DFT results

## amorphous HfO₂ with 6.7 OH per 100 Å², then with 6.7 OH per 100 Å² replaced by Cl, recoil ejection of HfCl from the surface, kick along the outward normal to the group HfCl as a whole with ligands that it shared with its neighbours, which has 3 Hf-O, 3 Hf-Cl and 1 Cl-Hf bonds to the surface and whose Hf lies 3.66 Å below the highest atom, 1.19 nm² cell at 0 K
DFT-r2SCAN results
remark: a learned potential made the glass; on a coarse k-mesh that may miss the band edges
theoretical initial band gap of the slab (before the kick): 4.23 eV

## amorphous In-Zn-O with In:Zn = 5:1, O atom (of a hydroxyl; neighbours In at 2.20 Å (which has 6 O), In at 2.23 Å (6 O), In at 2.29 Å (6 O); H at 0.995 Å; 1.0 Å from the defect) at interstitial H (charge +1; as a hydroxyl; nearest metals In at 2.6 Å, In at 2.7 Å, In at 2.7 Å, In at 2.8 Å and In at 3.0 Å)
r2SCAN with half a core hole results
remark: such values missed their lab check; a learned potential made the glass
change in oxygen K-edge X-ray absorption onset energy from that of the same atom without the defect: 2.25 eV
change in oxygen K-edge X-ray absorption centroid energy from that of the same atom without the defect: 1.60 eV

## wz-ZnO alloyed with S at an anion fraction of 8.33%, stress-free, Zn48O44S4 cell
DFT-PBEsol results
remark: not checked against measurements
vL along c at constant D: 6.33 km s⁻¹

## hydroxylated α-Al2O3(0001), with 15.3 bridging OH per nm², O atom (in C4FeO4; bonded to C; 2.7 Å above the adsorbate-free surface's top heavy atom; one of 2 alike) of the adsorbed product of the step Fe(CO)5 → Fe(CO)4* + CO, coverage 0.73 per nm²
HSE06 ΔSCF on r2SCAN+rVV10 geometries results
remark: its lab check passed, but had no case like this; the product may have lower forms; less sure, as electrons probably drifted into a level that the hole pulls down
O 1s binding energy (referenced to the vacuum level of the adsorbate-free surface, calibrated to one measured line): 538.03 eV
O 1s chemical shift referenced to the substrate's own O 1s line: 3.88 eV

## ferroelectric lithium metaniobate, Ag substitutional on Nb (AgNb)
DD-RSH-CAM results
shortest Ag–O bond length, q = +1: 2.09 Å
magnitude of the Ag displacement from its lattice site for defect charge +1: 0.24 Å
shortest Ag–O bond length, q = -2: 2.08 Å
magnitude of the Ag displacement from its lattice site for defect charge -2: 0.09 Å
shortest Ag–O bond length, q = -3: 2.09 Å
magnitude of the Ag displacement from its lattice site for defect charge -3: 0.08 Å

## a-InGaZnO₄ model prepared by cooling at 3 K/ps, O atom (bonded to 1 Ga and 3 Zn; 2.87 Å from the defect) at an O vacancy with one H 2.2 Å away (charge -1; as H on metal; the missing O was bonded to 1 In, 1 Ga and 2 Zn; the metals nearest to the vacant site are Ga at 1.7 Å, Zn at 1.8 Å, Zn at 2.3 Å, In at 2.4 Å and Zn at 2.9 Å)
LAK on r2SCAN geometries results
remark: such values missed their lab check; a learned potential made the glass; metals trap two of the electrons, and in HSE06 such forms are almost never as stable as charge +1
¹⁷O NMR quadrupolar coupling parameter C_Q: 2.11 MHz

## (101) surface of α-cristobalite SiO₂ with 4.9 Q³ silanols/nm², band of the Si-O stretch of OH bonded to Si (mixed with the motion of the slab's own bonds; 2 modes per cell) at the reacting site before the step O-HfI3* + H2S → O-HfI2(SH)* + HI (earlier: HfI4 binds at O-H and loses I as HI), 1.6 nm² cell
r2SCAN+rVV10 results
remark: such values missed their lab check in r2SCAN+rVV10
intensity-weighted mean harmonic frequency: 975 cm-1
harmonic frequency of the deuterated isotopologue (D replacing H): 952 cm-1

## single Br atom inserted into amorphous Ti₄₂Si₈N₅₀, mean over cells, without zero-point energy
PBEsol on rescaled r2SCAN geometries results
remark: not checked against measurements; the glass itself settled at a site, which makes this unsure; a most stable site has a host atom moved to another place, and a lower one may have been missed; an unconverged hop may be higher; leaves out a cell with no converged saddle; for H in metallic glasses such barriers are mostly above the measured ones; a learned potential made the glass
diffusion activation energy: 4.47 eV

## amorphous In-Ga oxide (In:Ga = 1:1), In atom (bonded to 4 O and 1 H; to 5 O without the defect; 2.03 Å from the defect) at an O vacancy with one H 4.3 Å away (charge -1; as H on metal; the missing O was bonded to 1 In and 2 Ga; the metals nearest to the vacant site are Ga at 1.6 Å, Ga at 1.7 Å, In at 1.8 Å, Ga at 2.7 Å and Ga at 4.2 Å)
LAK on r2SCAN geometries results
remark: such values missed their lab check, which had only other elements; a learned potential made the glass; metals trap two of the electrons, and in HSE06 such forms are almost never as stable as charge +1; the sign means little, as η is near 1
QCC C_Q for In-115: 105 MHz

## tantalum disilicide (space group P6₂22, no. 180), K diffusing by the vacancy mechanism, on Si's site, paired with a vacancy of Si
DFT-r2SCAN results
remark: not checked against measurements
impurity–vacancy binding energy (positive if attractive): 2.17 eV

## cobalt metal (space group Fm3̄m, no. 225), Ar interstitial (Arᵢ), ferromagnetic, most stable site, Ar next to 4 Co
RPBE results
lowest of the three local vibrational mode energies of Ar (host atoms fixed): 42 meV
intermediate ħω of the three localized Ar modes in a rigid host lattice: 42 meV
energy of the highest of the three local vibrational modes of Ar in a frozen host lattice: 42 meV

## ruthenium monoaluminide (space group Pm3̄m, no. 221), interstitial N paired with interstitial O, CsCl type structure, 108-site supercell
RPBE on rescaled r2SCAN geometries results
remark: not checked against measurements; the interaction reaches far, so further shells and periodic images may matter
Eb of the most stable configuration found (Eb > 0 for attraction): -0.088 eV

## rearranged form of bare C54-TiSi2(001), after adsorbing 15.3 N per nm², reaction N(g) → N(surface), 1.57 nm² cell
RPBE//r2SCAN+rVV10 results
remark: not checked against measurements; a rebuilt layer, which a real surface needn't reach
mean reaction energy between zero coverage and this coverage: -6.07 eV

## vacuum-separated Hf₀.₅Zr₀.₅O₂ (011) slab containing 8 cation planes and constructed from the non-centrosymmetric orthorhombic structure (space group Pca2_1), polar axis c, Hf and Zr in alternate planes, at -3% biaxial strain, bare
r2SCAN+rVV10 results
remark: not checked against measurements; it may have no barrier to the lower form; only metastable
ECN of cation layer 1 from the P+ surface: 4.6
ECN of cation layer 2 from the P+ surface: 5.9
ECN of cation layer 3 from the P+ surface: 6.2
ECN of cation layer 4 from the P+ surface: 6.6
ECN of cation layer 5 from the P+ surface: 6.6
ECN of cation layer 6 from the P+ surface: 6.7

## beta-gallium sesquioxide, K substitutional on Ga (KGa), charge -1, spin 1/2, on the Ga site with 6 O at a mean 2.00 Å, about C1 symmetry, nucleus: Ga with 6 O at 1.95 to 2.08 Å, 2.08 Å from the atom with the most spin
DD-PBE0 on HSE06 geometries results
remark: this charge is never the stable one; the isotropic part lacks core polarization
⁶⁹Ga isotropic hyperfine coupling: -32.7 MHz
b(⁶⁹Ga) (axial hf term, A∥ = a + 2b): -0.39 MHz

## uncovered (111) face of nickel, surface Ni atom (bonded to 9 Ni, and to Mo of the adsorbate; 0.1 Å below the adsorbate-free surface's top heavy atom) beside reacted MoO2Cl2 (split into ClMoO2 (on Ni) and Cl (on Ni)), coverage 1.20 per nm²
r2SCAN+rVV10 results
remark: other products may be lower
length of the shortest nickel–nickel bond: 2.35 Å
maximum Ni–Ni bond length: 2.60 Å
Ni–Mo(ads) bond length: 2.24 Å

## bixbyite diindium trioxide, missing In atom paired with a Ti substitutional on In (VIn–TiIn), on the In site with 6 O neighbours at a mean 2.18 Å and the In site with 6 O neighbours at a mean 2.19 Å, net spin 1 μB at charge -1 and 0 μB at charge -2, in a metastable form at charge -1
DD-r2SCAN results
remark: one charge is never the lowest (negative U); such values missed their lab check
E_rel (q = -1, from the q = -2 geometry): 1.11 eV
dimensionless Huang–Rhys coupling constant S for the defect relaxing in charge state -1 from its charge -2 geometry: 34
effective mode energy in charge state -1, one-dimensional -1/-2 configuration coordinate: 29 meV
E_rel (q = -2, from the q = -1 geometry): 1.23 eV
dimensionless Huang–Rhys coupling constant S for the defect relaxing in charge state -2 from its charge -1 geometry: 34
effective mode energy in charge state -2, one-dimensional -1/-2 configuration coordinate: 33 meV

## clean W(110) single-crystal surface, ordered monolayer of the carboxylic acid C7HF5O2 (R-COOH → RCOO* + ½ H2, R = pentafluorophenyl), 3.54 molecules per nm², 2 per cell
BEEF-vdW on rev-vdW-DF2 geometries results
remark: this kind of calculation missed its lab check; such changes were mostly too negative; a carboxylate has bent over, and binds through its carbon too
work function change upon coating: 0.07 eV

## clean (2×2)-reconstructed InN(0001) with indium adatoms, reaction B(C2H5)3(g) → B(C2H5)2* + C2H5* (dissociative adsorption; B(C2H5)2 goes to the In adatom and C2H5 to the In rest atom) at an adatom and the nearest rest atom (bare In and bare In), 1.30 nm² cell
r2SCAN+rVV10 results
length of the newly formed B-In bond in the product: 2.30 Å
length of the newly formed C-In bond in the product: 2.21 Å

## (0001)-oriented rhenium with a clean surface, etch step CHF3(g) → CHF2 (on 3 Re) + F (on 1 Re) (CHF3 breaking its C-F bond), 1.05 nm² cell
r2SCAN+rVV10 results
remark: not checked against measurements
adsorption energy of the reactant in the initial state, negative when bound: -0.27 eV
reaction energy relative to the separated reactants: -0.72 eV
reaction energy of the same dissociation from separated reactants to the lowest-energy product found (bonding may differ from the equation): -0.80 eV

## a free-standing (101) film of 6 cation layers cut from tetragonal (P42/nmc) ZrO2, indexed on a 3.6 × 3.6 × 5.2 Å cell, bare, doped with 2 In for Zr and 1 O vacancy per 45 Å² cell, dopants in the second cation layer
r2SCAN+rVV10 results
remark: not checked against measurements; the k-mesh can miss a band edge
ionisation energy I for the face near the dopant sites: 6.24 eV
IE (face away from the dopants): 7.15 eV
EA (surface nearest the dopants): 2.25 eV
electron affinity (E_vac − EC), far face: 3.16 eV
theoretical band gap (counting any surface states): 3.99 eV

## amorphous Ga-Zn oxide (Ga:Zn = 2:1), O atom (bonded to 2 Ga and 1 Zn; 3.51 Å from the defect) at interstitial H (charge +1; as a hydroxyl; nearest metals Ga at 2.4 Å, Ga at 2.6 Å, Zn at 2.6 Å, Ga at 2.6 Å and Zn at 3.2 Å)
DFT-r2SCAN results
remark: such values missed their lab check; a learned potential made the glass
¹⁷O NMR quadrupolar coupling parameter C_Q: 3.38 MHz
η (EFG): 0.10

## a regular Hf atom (as a self-trapping site) near the interface of HfO2/SiO2 on Si0.75Ge0.25(001) strained to Si, 2.8 Å into the amorphous HfO2 from interface 3, the second interface of SiO2 with HfO2, at a site bonded to 5 O
HISS results
remark: one site in one model; shallow levels aren't counted
stable charge state across the Si₀.₇₅Ge₀.₂₅ band gap: 0.00 e

## amorphous oxide with a metal composition of In:Ga:Zn = 1:1:4, 9 O atoms (those within 4 Å of the defect) at interstitial H (charge -1; as H on metal; nearest metals In at 1.8 Å, In at 2.1 Å, Zn at 2.2 Å, Zn at 2.4 Å and Zn at 3.2 Å)
DFT-r2SCAN results
remark: not checked against measurements; a learned potential made the glass; usually not the lowest form at this charge; without the cell's charged background, about 0.2 eV higher per unit of positive charge
average initial-state O 1s core-level binding energy shift relative to the same atoms in the defect-free structure: -0.25 eV

## HfSiO4 (space group I41/amd), Co on Hf's site, charge -2, spin 3/2, about Cs symmetry, nucleus: O with 1 Si at 1.61 Å, 1 Hf at 2.16 Å and 1 Co at 2.19 Å, 2.19 Å from the atom with the most spin
DD-PBE0 on HSE06 geometries results
remark: the sign means little, as η is near 1
e²qQ/h for ¹⁷O: 2.77 MHz

## rutile (titanium(IV) oxide), missing Ti atom (VTi), net spin 1 μB at charge -1 and 0 μB at charge -2, in a metastable form at charge -2
DD-r2SCAN results
remark: one charge is never the lowest (negative U); depends on the cell's size; the host also self-traps holes; such values missed their lab check
photon energy of vertical emission on hole capture at charge -2, if radiative: 0.19 eV
vertical hole photoionization energy of the defect in charge state -1: 3.21 eV

## diamond(111), with one H on each top C atom, Cl atom (in ClMoO2; bonded to Mo) of the adsorbed product of the step C-H* + MoO2Cl2 → C-MoO2Cl* + HCl, coverage 1.14 per nm²
HSE06 ΔSCF on r2SCAN+rVV10 geometries results
remark: not checked against measurements; the product may have lower forms; less sure, as electrons probably drifted into a level that the hole pulls down
ΔBE(Cl 2p3/2) vs. Cl bonded to Mo in MoO₂Cl₂(g): -3.09 eV

## O₂* → 2 O* on Ru(101̄5) with 2.4 nm⁻² of preadsorbed Me-amd, 1.69 nm² cell, Me-amd: N,N'-dimethylacetamidinate
optB88-vdW//rev-vdW-DF2 results
remark: the same calculation in rev-vdW-DF2 missed its lab check on clean surfaces' barriers; an adsorbed state may be short-lived; it may split as it lands
activation energy from the adsorbed reactant: 0.00 eV

## SiO2 on the polar faces of 4H-SiC, C atom (bonded to 1 H at 1.09 Å and 3 Si at 1.86 to 1.87 Å; bonded to the added H; 3.9 Å into the 4H-SiC from the interface at the Si face (0001) of 4H-SiC) at a Si vacancy with added 3 H (charge -1; 3.4 Å into the 4H-SiC from the interface at the Si face (0001) of 4H-SiC) in a stack
PBEsol ΔSCF on HSE06 geometries results
remark: atoms' shifts narrowly missed their lab check; one small model of the interface
ΔBE(C 1s) vs. the interior average of defect-free 4H-SiC: -0.47 eV
initial-state component of the C 1s binding-energy shift, referenced to the average peak position inside pristine 4H-SiC: -0.74 eV
screening term in ΔEB(C 1s), with the mean line inside the defect-free 4H-SiC taken as zero: 0.27 eV

## gas-phase ligand-exchange reaction Sn(CH₃)₄ + SiCl(CH₃)₃ → Sn(CH₃)₃Cl + Si(CH₃)₄
PBE0-D3(BJ)//ωB97X-D3(BJ) results
remark: not checked against measurements
enthalpy change from reactants to products at 298 K: -17.5 kJ/mol

## V_O in a-Ga-Zn-O (Ga:Zn = 1:5), Fermi level at the conduction band minimum, against ½O2
DFT-HSE06 results
remark: a learned potential made the glass; not checked against measurements
σEf at the most stable site, over samples, q = +2: 0.33 eV

## amorphous oxide with a metal composition of In:Ga:Zn = 4:1:1, In atom (neighbours O at 2.12, 2.14, 2.18, 2.21 and 2.25 Å; nearest metal In at 3.27 Å; 4.9 Å from the defect) at an O vacancy (charge +1; the missing O was bonded to 2 In, 1 Ga and 1 Zn; nearest metals Zn at 1.9 Å, Ga at 2.0 Å, In at 2.5 Å, In at 2.7 Å and Ga at 3.2 Å)
HSE06 on r2SCAN geometries results
remark: a learned potential made the glass; the structure isn't a minimum in HSE06; this form is never the stable one in HSE06
spin-up minus spin-down s-electron count in the atomic PAW sphere: 0.001 electrons
p-orbital spin population in the atom's PAW sphere: 0.001 electrons
atomic d spin population ρd within the PAW radius: 0.000 electrons